Calculated properties

With HSE, we obtain for CsRbPdH4 (P-4n2) (remark: doubtful: it includes the strain energy of another functional's geometry) an alloy formation enthalpy from the P42/mnm parent compounds Cs₂PdH₄ and Rb₂PdH₄ of 5.672 meV per atom.